Calculated properties

Compound & Symmetry & Functional & Remark & E_mix (ref. K3SbO4 and Na3SbO4, both P2/c) [meV per atom] \\
\hline
K5NaSb2O8 & #3 & MACE-MPA-0+D3(BJ) (machine-learned potential) & doubtful: the cell and its end members may not have kept one structure & 14.42 \\